DFT results

The reaction Ru(tmm)(CO)3 → Ru(tmm)(CO)2* + CO* (Ru(tmm)(CO)3 = tricarbonyl(trimethylenemethane)ruthenium) at a full inhibitor layer of pentanenitrile (bound by BuCN → C5H8N* + ½ H2; 2.8 per nm²) on bare TiN(100) (1.78 nm² cell) was studied in optB88-vdW//r2SCAN+rVV10 (remark: not checked against measurements), where its E(adsorbed products) − E(separated reactants) equals -0.37 eV. Within r2SCAN+rVV10, the reaction Ru(PhEt)* + H2 → RuH(PhEt·H)* on amorphous MoO3 with 4.1 OH per nm² (a model of molybdenum's native oxide), carrying the product of Ru(PhEt)(Et-chd) → Ru(PhEt)* + Et-chd (1.46 nm² surface unit cell) (remark: not checked against measurements; one patch of a glass that a learned potential made; the precursor's own reaction is doubtful) is found to have an E(adsorbed products) − E(separated reactants) of -0.04 eV. The reaction RuO(μ-O)2* + H2 → RuH(OH)(μ-O)2* on Si(100)-(2×1), with one H on each dimer atom, carrying the product of RuO4 → RuO3* + O* (with further changes of bonds, opening one of the surface's Si-Si bonds, with one of its O inserted into a bond of the surface) (1.18 nm² surface unit cell) was studied in HSE06-D3(BJ)//r2SCAN+rVV10 (remark: not checked against measurements; other bonds change too; the precursor's own reaction is doubtful; the reference surface relaxed to a lower form; the surface rearranged as it relaxed), where its E(adsorbed products) − E(separated reactants) equals -1.64 eV. The reaction Co(CO)3(NO) → Co(CO)2(NO)* + CO* at a full inhibitor layer of aniline (bound by aniline → C6H6N* + ½ H2; 5.4 per nm²), less one molecule per cell, on clean (111) facet of Cu (1.48 nm² surface unit cell) was studied in rev-vdW-DF2//r2SCAN+rVV10 (remark: not checked against measurements), where its E(adsorbed products) − E(separated reactants) equals 1.32 eV.